formula & symmetry & functional & result \\
\hline
SrLaTiO$_4$ & Cmcm, No. 63 & r2SCAN meta-GGA & mass per unit volume 5.82 g/cm³; E$_{coh}$ per atom 6.48 eV/atom; N(E$_F$) 0.265 per eV per atom \\
Ca$_2$Co$_3$O$_7$ & C2/m, No. 12 & r2SCAN meta-GGA & mass per unit volume 5.31 g/cm³; energy relative to competing phases 108 meV per atom; E$_{coh}$ per atom 5.06 eV/atom \\
stannite CuZn$_2$InSe$_4$ & - & r2SCAN+rVV10 & mass per unit volume 5.57 g/cm³; energy relative to competing phases 5 meV per atom; E$_{coh}$ per atom 3.28 eV/atom \\
Ca$_3$AsCl$_3$ & Pm$\bar{3}$m, No. 221 & r2SCAN meta-GGA & mass per unit volume 2.64 g/cm³; energy relative to competing phases -27 meV per atom; E$_{coh}$ per atom 4.17 eV/atom \\
Cs2SrCaBr6 & P21/c & r2SCAN+rVV10 & mass per unit volume 3.82 g/cm³; energy relative to competing phases 11 meV per atom; E$_{coh}$ per atom 3.73 eV/atom \\
La$_2$Os$_2$I & P6$_3$/mmc, No. 194 & r2SCAN+rVV10 & mass per unit volume 9.10 g/cm³; energy relative to competing phases -40 meV per atom; E$_{coh}$ per atom 6.08 eV/atom; N(E$_F$) 1.16 per eV per atom \\
half-Heusler LaPtBi & - & r2SCAN meta-GGA & mass per unit volume 10.77 g/cm³; energy relative to competing phases -76 meV per atom; N(E$_F$) 0.01 per eV per atom \\
Co7Pt & Fmm2 & r2SCAN meta-GGA & mass per unit volume 11.09 g/cm³; E$_{coh}$ per atom 4.86 eV/atom; N(E$_F$) 0.778 per eV per atom \\